r2SCAN meta-GGA run on TaNbWMo (space group No. 216) finished: N(E) within ~0.2 eV of EF = 0.644 states/eV per atom, ⟨vF⟩ = 7.339 10⁵ m/s, shear modulus (VRH average) = 72.29 GPa, Young's modulus (Voigt–Reuss–Hill average) = 197.2 GPa, second-order elastic constant C11 = 388.4 GPa, second-order elastic constant C12 = 168.9 GPa [experimental value: TaNbWMo (Im-3m): Young's modulus 220 GPa (296 K, from compression stress-strain curve, compression test)]
r2SCAN meta-GGA run on BaYAu2 (space group No. 123) (remark: doubtful) finished: N(E) within ~0.2 eV of EF = 0.767 states/eV per atom
r2SCAN meta-GGA run on YZnP (space group No. 187), in the YCuP lattice finished: N(E) within ~0.2 eV of EF = 0.121 states/eV per atom, direction-averaged resistivity scaling figure of merit (ρ0λ) = 70.64 10⁻¹⁶ Ω m², ab-plane ρ × λ = 71.34 10⁻¹⁶ Ω m²
r2SCAN meta-GGA run on CoRh2Ni (space group No. 119), in the CoRh2Pt lattice finished: N(E) within ~0.2 eV of EF = 0.851 states/eV per atom, ⟨vF⟩ = 2.888 10⁵ m/s, spin polarisation in the vicinity of the Fermi level = -60.48 %, largest local magnetic moment (spin contribution) = 2.293 Bohr magnetons
LDA (VWN) run on ZrAl2Si (space group No. 63) finished: N(E) within ~0.2 eV of EF = 0.292 states/eV per atom
WC run on ordered HfIn0.5Ga0.5 (space group No. 123) finished: N(E) within ~0.2 eV of EF = 0.668 states/eV per atom, shear modulus (VRH average) = 55.92 GPa, Young's modulus (Voigt–Reuss–Hill average) = 144.8 GPa, second-order elastic constant C11 = 195.1 GPa, second-order elastic constant C12 = 76.27 GPa, second-order elastic constant C13 = 82.28 GPa
HSE03 run on MgYAlPb2 (space group No. 156) finished: N(E) within ~0.2 eV of EF = 0.159 states/eV per atom, shear modulus (VRH average) = 27.42 GPa, Young's modulus (Voigt–Reuss–Hill average) = 69.83 GPa, second-order elastic constant C11 = 88.94 GPa, second-order elastic constant C12 = 37.37 GPa, second-order elastic constant C13 = 30.09 GPa
r2SCAN+SOC run on MAX-phase Zr2InN, (0001) biaxial strain, ε = -1.5% finished: N(E) within ~0.2 eV of EF = 0.382 states/eV per atom, energy relative to the unstrained structure = 6.450 meV/atom, mean in-plane normal stress in the tension-positive convention = -4.089 GPa
r2SCAN+SOC run on TaWSi2C4 (space group No. 156) finished: N(E) within ~0.2 eV of EF = 0.299 states/eV per atom
GGA-PBEsol run on RhCuTe4 (space group P2/m), +1.6% uniaxial strain along [100], other dimensions held finished: N(E) within ~0.2 eV of EF = 0.443 states/eV per atom, energy relative to the unstrained structure = 1.323 meV/atom, axial stress under uniaxial loading (tensile positive) = 1.031 GPa
HSE06 hybrid DFT run on Sc2CuSi2 (space group No. 127), in the Sc2AgSi2 lattice finished: N(E) within ~0.2 eV of EF = 0.398 states/eV per atom
SCAN run on ordered Mg0.4Hg0.6O (space group No. 139) finished: N(E) within ~0.2 eV of EF = 0.263 states/eV per atom
GGA-PBEsol run on Y2In (space group No. 194), -1.2% [1-100] uniaxial strain finished: N(E) within ~0.2 eV of EF = 1.397 states/eV per atom, energy relative to the unstrained structure = 0.666 meV/atom, axial stress under uniaxial loading (tensile positive) = -0.704 GPa
r2SCAN meta-GGA run on AgAuSn8 (space group No. 21), (100) biaxial strain, ε = -2% finished: N(E) within ~0.2 eV of EF = 0.448 states/eV per atom, mean in-plane normal stress in the tension-positive convention = -1.309 GPa
SCAN run on Cu2In3 (space group No. 164) finished: N(E) within ~0.2 eV of EF = 0.361 states/eV per atom
r2SCAN meta-GGA run on La4Ag3Zn (space group No. 123), external pressure of 2 GPa finished: N(E) within ~0.2 eV of EF = 0.870 states/eV per atom